Computed values

monoclinic Mg4PbTe2Se3 (No. 8) by PBEsol => calculated density 4.328 g/cc, average nearest-neighbor distance ⟨d_NN⟩ 2.639 Å, a-axis length 22.00 Å, lattice constant b 4.423 Å, cell parameter along the c axis 6.411 Å, lattice parameter β (conventional cell) 101.5 °
orthorhombic ordered Cd0.5Zn0.5S0.25Te0.75 (No. 25) by r²SCAN => calculated density 5.475 g/cc, average nearest-neighbor distance ⟨d_NN⟩ 2.608 Å, a-axis length 4.329 Å, lattice constant b 4.376 Å, cell parameter along the c axis 12.34 Å, average distance from the Zn site to its 4 nearest neighbors 2.595 Å
MnSe (Cmc21) by PBEsol => calculated density 4.817 g/cc, average nearest-neighbor distance ⟨d_NN⟩ 2.457 Å, a-axis length 4.053 Å, lattice constant b 6.834 Å, cell parameter along the c axis 6.666 Å, average distance from the Se site to its 4 nearest neighbors 2.466 Å; vs observed: MnSe (Fm-3m): density 5.45 g/cm³
trigonal TiW2RuN4 (titanium tungsten ruthenium nitride) (No. 164) by r²SCAN => calculated density 11.94 g/cc, average nearest-neighbor distance ⟨d_NN⟩ 2.142 Å, a-axis length 2.864 Å, cell parameter along the c axis 11.22 Å, average distance from the W site to its 6 nearest neighbors 2.122 Å